Computed values

Calculations on a Cl atom (in Cl3Si; bonded to Si; one of 2 alike) of the adsorbed product of the step SiCl3* → SiCl2* + Cl* (earlier: Si2Cl6 dissociates at its bond to SiCl3; SiCl3 = trichlorosilyl) on bare wurtzite ZnO(10-10) surface (at a coverage of 0.75/nm²) with PBEsol ΔSCF on r2SCAN+rVV10 geometries (remark: its lab check passed, but had no case like this; the product may have lower forms) yield a core-level Cl 2p3/2 binding energy (from the vacuum level of the adsorbate-free surface, calibrated to one measured line) of 204.34 eV.

With r2SCAN+rVV10, we obtain for a wurtzite-phase Zn0.67Mg0.33O(0001) layer between two tantalum (110) contacts held at the same potential (8 cation planes thick, ordered alloy with zigzag chains of the rarer cation, bcc Ta strained to fit the film, single domain, at the interface that the polarization points away from) (remark: not checked against measurements; an interface reacted) an areal density of contacts from the film's O to the electrode's Ta of 29.4 per nm², a shortest length of contacts from the film's O to the electrode's Ta of 2.00 Å, a mean length of contacts from the film's O to the electrode's Ta of 2.14 Å, an areal density of contacts from the film's Zn to the electrode's Ta of 23.3 per nm², a shortest length of contacts from the film's Zn to the electrode's Ta of 2.60 Å and a mean length of contacts from the film's Zn to the electrode's Ta of 3.00 Å.

With DLPNO-CCSD(T)/CBS//B3LYP-D4 plus ωB97M-V/SMD solvation, we obtain for the aqueous cleavage of the Si-N bond of SiF3-NHSiH3 (a cluster model of silicon nitride) by OH⁻ (no further explicit waters, etchant at 1 mol/L, associative path) (remark: this method missed its lab check; with so few waters the barrier may be far off; ωB97M-V's Si-N barriers are far below those from measured etch rates) a Gibbs energy barrier at 25 °C (largest rise from the reactants or any minimum reached first) of 119.2 kJ/mol and a log10 of the Eyring rate per bond in s⁻¹ (25 °C, 1 mol/L of etchant) of -8.1.

With r2SCAN, we obtain for a single interstitial Ni atom in a-SrTiO3 (defect charge 0, ensemble average over cells) (remark: not checked against measurements; a learned potential made the glass) a barrier to migrate 10 Å from its lowest site of 1.80 eV.

With r2SCAN on HSE06 geometries, we obtain for the S_O–O_i pair in α-quartz silica (P3_221, #154) (charge -1, spin 1/2, about C1 symmetry, nucleus: O with 2 Si at 1.61 to 1.62 Å, 2.8 Å from the atom with the most spin) (remark: this charge is never the stable one; in a test radical the isotropic part was over 25% off the all-electron value) an isotropic ¹⁷O hyperfine coupling a of -6.50 MHz and an axial ¹⁷O hyperfine coupling b (A∥ = a + 2b) of -2.85 MHz.

With r2SCAN, we obtain for an In atom (bonded to 6 O; 3.49 Å from the defect) at an O vacancy with one H 3.2 Å away (charge -1; as H on metal; the missing O was bonded to 1 In, 1 Ga and 2 Zn; the metals nearest to the vacant site are Ga at 1.5 Å, In at 1.9 Å, Zn at 2.2 Å, In at 3.0 Å and In at 3.6 Å) in In-Ga-Zn oxide (amorphous, 2:1:2 metal atomic ratio) (remark: not checked against measurements; a learned potential made the glass; metals trap two of the electrons, and in HSE06 such forms are almost never as stable as charge +1; without the cell's charged background, about 0.2 eV higher per unit of positive charge; with the core hole its sign may differ) an initial-state In 1s binding-energy shift (relative to its element's mean in the defect-free film) of -0.27 eV and an initial-state In 1s binding-energy shift (relative to the same atom without the defect) of -0.24 eV.

With r2SCAN-D4/SMD//B3LYP-D4, we obtain for the cleavage of the Si–O bond by aqueous HF2⁻ in the SiH(GeH3)2-OH cluster model of SiGe (3 additional explicit water molecules, 1 M etchant, associative mechanism) (remark: this method missed its lab check; the change with temperature is unreliable) a log10 of the Eyring rate per bond in s⁻¹ (80 °C, 1 mol/L of etchant) of 4.4.

With HISS, we obtain for C_O-F complex near the a-HfO2/a-In2O3 interface (6.4 angstroms inside the In2O3 (amorphous) from interface 1) (remark: one site in one model; includes a wider rearrangement of the stack; a lower state of another sort isn't counted; an unsure charge correction; its depth differs with its charge; not checked against measurements) a passivation reaction energy (negative if exothermic) exchanging atoms with F2 molecules (Fermi level at mid-gap of amorphous In2O3) of -2.53 eV and a passivation reaction energy (negative if exothermic) from HF, releasing 1/2 H2 (Fermi level at mid-gap of amorphous In2O3) of 0.51 eV.